Simulation summary

r²SCAN+rVV10 run on (100)-oriented HfF4 surface, reaction Hf* + 4 F* + 4 Zn(C2H5)2(g) → Hf vacancy + Hf(C2H5)4(g) + 4 ZnF(C2H5)(g) at a top Hf atom (originally bonded to 6 F), 1.52 nm² surface cell (remark: this method missed its lab check on which materials etch) finished: overall energy of reaction per atom etched = 8.52 eV